Calculated properties

(2×1)-reconstructed Ge(100) with one H on every dimer atom after H→Cl exchange of 6.3 per nm², A = 1.28 nm² per surface cell by HSE06//r²SCAN+rVV10 (remark: r2SCAN+rVV10 missed its lab check on level shifts) -> valence band maximum of the slab's upper half relative to vacuum -6.66 eV, LUMO level of the upper half of the slab relative to vacuum -4.92 eV
initially bare hexagonal La2O3(0001), after adsorbing 5.8 HF per nm², 1.20 nm² cell by HSE06//r²SCAN+rVV10 (remark: a rebuilt layer, which a real surface needn't reach) -> valence band maximum of the slab's upper half relative to vacuum -4.93 eV, LUMO level of the upper half of the slab relative to vacuum -0.84 eV
initially bare bixbyite Y2O3(111), after replacing 6.2 O per nm² by S, 1.94 nm² cell by r²SCAN+rVV10 (remark: a rebuilt layer, which a real surface needn't reach) -> valence band maximum of the slab's upper half relative to vacuum -6.62 eV, LUMO level of the upper half of the slab relative to vacuum -3.78 eV
clean rutile SnO2(110) surface after O → 2 F exchange at 2.3 O sites per nm², A = 1.29 nm² per surface cell by r²SCAN+rVV10 (remark: sensitive to the slab's thickness) -> valence band maximum of the slab's upper half relative to vacuum -8.82 eV, LUMO level of the upper half of the slab relative to vacuum -6.56 eV